Simulation summary

formula & case & functional & remark & d(Mo–O) at the transition state for the bond being cleaved [Å] & C···O distance in the TS geometry (bond making) [Å] & imaginary frequency of the transition state (magnitude, rigid slab) [cm⁻¹] & net Bader charge of the adsorbate at the transition state [e] & ZPE correction to E$_{a}$,fwd [eV] \\
\hline
the reaction Mo(acac)* + O* → Mo* + CH3C(O)2CHC(CH3)O* on Mo(111) & acac: acetylacetonate & rev-vdW-DF2 & the saddle is only one stage's, and another may be higher; DFT didn't follow the whole path & 2.97 & 1.45 & 107 & -1.91 & 0.04 \\